Computed values

Task: estimate the MACE-MPA-0 (machine-learned potential) result for ordered Mg0.5Zn0.5O (space group I41/amd, tetragonal) (remark: without LO-TO splitting).
Answer: highest optical phonon frequency at Γ 460 1/cm

Q: What does hybrid DFT (HSE06) give for BaY (space group Cmmm, orthorhombic) (remark: without LO-TO splitting)?
A: The highest optical phonon frequency at Γ is 94 1/cm.

Task: estimate the DFT (PBEsol) result for TiCu3 (space group Pmmn) (-0.5% uniaxial strain along [100]) (remark: without LO-TO splitting).
Answer: highest optical phonon frequency at Γ 278 1/cm

Q: What does PET-OMat-S (machine-learned potential) give for Au2AgPdIn2 (space group P-4m2, tetragonal) (remark: without LO-TO splitting)?
A: The highest optical phonon frequency at Γ is 152 1/cm.

Task: estimate the DFT (PBEsol) result for AgSn2 (space group Fm-3m, cubic) (ε_biax = +1.6% in the (111) plane) (remark: without LO-TO splitting).
Answer: highest optical phonon frequency at Γ 127 1/cm

Q: What does hybrid DFT (HSE06) give for K2NiF4-type Ba2ZrO4 (remark: without LO-TO splitting)?
A: The highest optical phonon frequency at Γ is 542 1/cm.

Task: estimate the DFT (PBEsol) result for LiCdP (space group R-3m, rhombohedral) (remark: without LO-TO splitting).
Answer: highest optical phonon frequency at Γ 351 1/cm

Task: estimate the DFT (r2SCAN) result for CuGa2S4 (space group I-4) (remark: without LO-TO splitting).
Answer: highest optical phonon frequency at Γ 353 1/cm

Task: estimate the SevenNet-l3i5 (machine-learned potential) result for ScZnGaAl (space group Pmmm, orthorhombic) (remark: without LO-TO splitting).
Answer: highest optical phonon frequency at Γ 274 1/cm

Q: What does rVV10 give for MgSbO2F (space group P21/m) (+1% uniaxial strain along [001]) (remark: without LO-TO splitting)?
A: The highest optical phonon frequency at Γ is 635 1/cm.

Task: estimate the DFT (r2SCAN) result for WCo3Al2 (space group P4/mmm, tetragonal) (remark: without LO-TO splitting).
Answer: highest optical phonon frequency at Γ 406 1/cm

Task: estimate the hybrid DFT (HSE06) result for KNaAu2Te2 (space group Amm2) (remark: without LO-TO splitting).
Answer: highest optical phonon frequency at Γ 192 1/cm

Task: estimate the DFT (r2SCAN) result for ScNbO4 (space group C2/c, monoclinic) (remark: without LO-TO splitting).
Answer: highest optical phonon frequency at Γ 807 1/cm

Task: estimate the SevenNet-0 (machine-learned potential) result for LaRu2GeP (space group I4mm, tetragonal) (ε_biax = +2% in the (001) plane) (remark: without LO-TO splitting).
Answer: highest optical phonon frequency at Γ 319 1/cm

Q: What does DFT (LDA) give for ordered In0.5Ga0.5S0.75Se0.25 (space group P3m1, trigonal) (remark: without LO-TO splitting)?
A: The highest optical phonon frequency at Γ is 336 1/cm.

Task: estimate the PET-OMAD-S (machine-learned potential) result for CdPb2SeTe2 (space group I-4m2, tetragonal) (remark: without LO-TO splitting).
Answer: highest optical phonon frequency at Γ 141 1/cm